Calculations on tetragonal V₂Pd (P4/nmm, no. 129) with PET-OMAD-S (machine-learned potential) yield a K0 of 188 GPa.
With N12, we obtain for monoclinic KTl₂TaO₄ (Cm, no. 8) a V/N of 21.7 A^3/atom.
Calculations on orthorhombic YLuInF₇ (Amm2, no. 38) with LDA yield a calculated minimum direct band gap of 4.460 eV.
Calculations on tetragonal Ga₄NAs₂Sb (I4̄2m, no. 121) with PET-OMat-S (machine-learned potential) yield a shear modulus (VRH average) of 44.01 GPa, a Hill-averaged Young's modulus of 109.3 GPa, a C11 of 114.1 GPa, a C12 of 47.42 GPa, a C13 of 51.18 GPa and a C33 of 107.0 GPa.
With HSE06, we obtain for Ti2BC (Amm2) a lowest optical-branch frequency at the BZ center (negative for an imaginary mode) of 309.9 cm⁻¹.
Calculations on tetragonal ScZr₄TaSi₄ (P4/m, no. 83) with PET-OMat-S (machine-learned potential) (remark: without LO-TO splitting) yield a highest phonon wavenumber at q = 0 (without LO–TO splitting) of 409 cm⁻¹.
With PBEsol, we obtain for trigonal Mg₃Zn₃S₅Se (P3m1, no. 156) a θD from the mean sound velocity of 317.8 K.
With HSE06, we obtain for cubic HfPd₃ (Pm3̄m, no. 221) a DOS within ~0.4 eV of EF of 0.228 states/eV per atom.